According to HSE06, a 2D sheet of rhombohedral PbSb2Te4 (R-3m, rhombohedral) (2 layers) has a calculated Eg^dir of 0.755 eV.
According to PBE, the (11-20) facet of rhombohedral C2SiTa (R3m, rhombohedral) (6.4 Å film) has an ionization energy of 4.23 eV.
When Si2Ti (Fddd) is measured, the work function is 3.95 eV. According to PBEsol, the (010) facet of C54 Si2Ti (Fddd, orthorhombic) (12.3 Å film) has a work function of 4.64 eV.
According to PW91, an arsenic substitutional on selenium in a sheet of SeSnTe (14.3% As) has a density of states N(E) averaged over approximately EF ± 0.4 eV of 0.380 states/eV per atom.
At the RPBE level, the (110) surface of RuNiSi2 (P4/mmm) (4.1 Å film) shows a work function of 4.69 eV.
According to PBEsol, OsSe2 (Pa-3) has a calculated energy band gap of 0.00 eV.
At the PET-MAD-S 1.6 (machine-learned potential) level, monoclinic AlAs3Ga2InSb (Pm, monoclinic) shows an isotropic shear modulus μ (Hill approximation) of 33.05 GPa, an E_Hill of 83.57 GPa, a highest Gamma-point phonon wavenumber of the calculated cell of 347.4 cm-1 and a ΔH_mix relative to AlInGa2Sb4 (Pm) and AlInGa2As4 (Pm) of 0.945 meV atom⁻¹.
At the BLYP level, the (11-20) facet of rhombohedral BiNi2SbY2 (R3m, rhombohedral) (6.8 Å film) shows a calculated energy band gap of 0.00 eV.